Computed values

DFT (r2SCAN) predicts that GeSb2Se2Te2 (R-3m) ((10-10) in-plane biaxial strain of +2%) has an ε⊥ (normal to the (10-10) plane) of -1.593 %. DFT (r2SCAN) gives ordered Ga0.5Al0.5N (R3m) ((10-10) in-plane biaxial strain of +2%) an ε⊥ (normal to the (10-10) plane) of -1.176 %. DFT (r2SCAN) gives ordered In0.5Al0.5N (R3m) ((10-10) in-plane biaxial strain of +3%) an ε⊥ (normal to the (10-10) plane) of -2.146 %. DFT (r2SCAN) gives CdHg3MgS5 (R3m) ((10-10) in-plane biaxial strain of -3%) an ε⊥ (normal to the (10-10) plane) of 3.461 %. hybrid DFT (HSE06) predicts that Mg2Pb3S3Se2 (R-3m) (+2% biaxial strain in the (10-10) plane) has an ε⊥ (normal to the (10-10) plane) of -1.728 %.